Computed values

Crystal & Symmetry & Method & Remark & Heat of formation [eV/atom] & lab value \\
\hline
Ge2BiGaTe5 & Cm & r2SCAN & - & -0.1 & - \\
V$_{5}$WN$_{3}$ & P3m1 & optB88-vdW & doubtful: it includes the strain energy of another functional's geometry & -0.8 & - \\
osmium disilicide & Fm-3m & HSE06 & - & -0.1 & OsSi2 (Cmce): formation enthalpy -114.7 kJ/mol \\
Si$_{3}$Ge$_{2}$Sn & P3m1 & r2SCAN & - & 0.1 & - \\
CaAl2Si2-type BaMg2As2 & P-3m1 & r2SCAN & - & -1.2 & - \\
Bi$_{3}$Zn$_{4}$Cs & P4/mmm & PET-MAD-S 1.6 (machine-learned potential) & - & -0.1 & - \\
LiSnAs & P3m1 & r2SCAN+rVV10 & - & -0.4 & - \\
In$_{2}$TaF$_{8}$ & C2/m & rev-vdW-DF2 & - & -2.7 & - \\
TaRu3Al2 & P4/mmm & LDA & - & -0.7 & - \\
NaPSe$_{2}$ & R-3m & HSE06 & - & -0.3 & - \\
Pb2ZnSeS2 & C2/c & r2SCAN & - & -0.6 & - \\
AuMgNaF$_{6}$ & P312 & LDA & - & -2.3 & - \\
AuSc$_{2}$Hf & P4/mmm & r2SCAN+SOC & - & -0.4 & - \\
antimonyl bromide & P4/nmm & r2SCAN & doubtful: it includes the strain energy of another functional's geometry & -1.2 & - \\
MgPb$_{2}$S$_{3}$ & P-3m1 & rev-vdW-DF2 & - & -0.9 & - \\
NbRuZn & P63/mmc & vdW-DF-cx & - & 0.1 & - \\